Computed values

Si(100)-(2×1) surface made up of H–Si–Si–OH dimers with all OH groups on one side of the row, gain peak (mostly the N-C stretch of CH2 bonded to C and N) in the infrared difference spectrum (after less before, reacting groups only, field normal to the surface, 20 cm-1 line width) of the step O-H* + Hf(NEtMe)4 → O-Hf(NEtMe)3* + HNEtMe, 1.2 nm² surface cell | r²SCAN+rVV10 (remark: not checked against measurements; the product may have lower forms) | IR intensity gained per cell (single-line equivalent at equal height): 24 km/mol
SiCl₂F₂(ads) → SiCl₂F(ads) + F(ads) on Ti₅Si₃(0001) with mixed Si/Ti termination | RPBE//rev-vdW-DF2 (remark: not checked against measurements; the program warned about an electronic state) | ΔrE for separately adsorbed species: -1.34 eV
Ir [Fm-3m], randomly placed I atoms on Ir sites, 5.8 per 100 lattice sites | LDA on PBEsol geometries | N(EF): 0.94 states/(eV atom)
P diffusion along the coincidence interface of Ru(0001) with Si-terminated 3C-SiC(111), periodic interface cell with 4:3 surface cells, 30° between the lattices, SiC strain 1.4% × 1.4% | r2SCAN meta-GGA (remark: this method missed its lab check; an idealized interface) | Em of the P–vacancy complex on Ru sites, ∥ [21̄1̄0]: 1.07 eV | Em of the P–vacancy complex on Ru sites, ∥ [011̄0]: 1.07 eV | P interstitial/interstitialcy migration energy, [21̄1̄0] direction: 0.88 eV | P interstitial/interstitialcy migration energy, [011̄0] direction: 0.88 eV
the gas-phase protolysis GaF3 + CH3CH2OH → Ga(CH3CH2O)F2 + HF | collision-limit rate theory on PW6B95-D3(BJ)//ωB97X-D3(BJ) (remark: the same calculation in ωB97M-V missed its lab check on rates; no saddle was found, and the real rate may be far lower; the pair may be trapped as a complex) | upper bound on log10 k_HPL at 100 °C (k in cm³/molecule/s): -12.0 | upper bound on log10 k_HPL at 200 °C (k in cm³/molecule/s): -11.6 | upper bound on log10 k_HPL at 300 °C (k in cm³/molecule/s): -11.3 | upper bound on log10 k_HPL at 400 °C (k in cm³/molecule/s): -11.1
the gas-phase ligand exchange IrCl3 + Al(C2H5)3 → Ir(C2H5)Cl2 + Al(C2H5)2Cl | PBE0-D3(BJ)//ωB97X-D3(BJ) (remark: not checked against measurements; a species has a lower, rearranged form; strong spin-orbit coupling is left out) | enthalpy change of the reaction at 298 K: -187.0 kJ mol⁻¹
TS2 for cleavage of the Zr–O bond of the ZrO₂ model cluster Zr(OH)₃-OZr(OH)₃ by HF in water, 1 further explicit water, etchant at 1 mol/L, a path on which the metal first binds the new group; at this point: H transfer | B3LYP-D4/C-PCM | d(Zr–O) for the bond to the leaving group: 2.012 angstrom | imaginary-mode frequency νi (magnitude): 1218 cm-1
bare In0.5Ga0.5As(110), etch step *GaBr2 + HBr(g) → *GaBr2-Br + H (on 1 As), where Br is shared with In (HBr splitting its H-Br bond; once the site has reacted with 2 HBr), 1.46 nm² cell | transition-state theory on HSE06-D3(BJ)//r²SCAN+rVV10 (remark: not checked against measurements; the alloy is an ordered stand-in; the molecule first splits at other atoms) | log10 of the forward rate per vacant site (s⁻¹) from the gas at a reactant partial pressure of 1 Torr and 600 °C: 4.6 | log10 of the first-order rate constant in s⁻¹ for crossing the barrier, starting from an intermediate, at 25 °C: -6.0 | log10 of the first-order rate constant in s⁻¹ for crossing the barrier, starting from an intermediate, at 250 °C: 2.0 | log10 of the first-order rate constant in s⁻¹ for crossing the barrier, starting from an intermediate, at 600 °C: 6.3